Calculated properties

Within PET-OMAD-S (machine-learned potential), Se1 Sn2 Te1 in P4/mmm (remark: doubtful: the cell and its end members may not have kept one structure) is found to have an energy of mixing from SnTe and SnSe in the Fm-3m structure of 34.12 meV/atom.